In2S2Se (Cc) by DFT (r2SCAN) → electron effective mass m* 0.21 m₀
Ba3In2As3P (C2) by r²SCAN+D4 → electron effective mass m* 0.23 m₀
hexagonal ordered K2NaAs0.5P0.5 (P-6m2, #187) by DFT (PBEsol) → electron effective mass m* 0.11 m₀
CuInCl4 (I-4) by DFT (r2SCAN) → electron effective mass m* 0.51 m₀